DFT results

Ir$_{2}$Nb (Fd$\bar{3}$m) was studied in HSE06, where its computed E$_{g}$ equals 0.00 eV.
SnSrCs$_{2}$GeS$_{4}$ (Cm) was studied in PBEsol, where its m$_{h}$* (harmonic average over directions) equals 0.534 m0.
Within r2SCAN+D3(BJ), SbOBr$_{2}$I (C2/m) is found to have a computed E$_{g}$ of 0.00 eV.
Within HLE17, CuYF$_{6}$ (R$\bar{3}$) (remark: doubtful) is found to have a m$_{h}$* (harmonic average over directions) of 4.834 m0.